DFT results

Q: What does r2SCAN give for θ-CuAl2 with Ti substituted on Al sites at the (101)[010] symmetric tilt grain boundary (Al substitutional site, 3.5 Å off the boundary plane, 1 solute/0.92 nm²) (remark: not checked against measurements; a lower structure of the clean boundary exists)?
A: The segregation energy from a substitutional site in bulk CuAl2 (negative if bound) is 0.21 eV.